{"compound": "Ti₆NO", "space_group": "R-3", "system": "point defect C_O, substituted fraction x = 1/4", "method": "DFT-r2SCAN", "density of states within about 0.4 eV of the Fermi level [states/eV per atom]": 0.682}
{"compound": "VPd₃", "space_group": "Pm-3m", "system": "(1 1 1) face, 8.9 Å thick film", "method": "r2SCAN+rVV10", "work function [eV]": 4.71}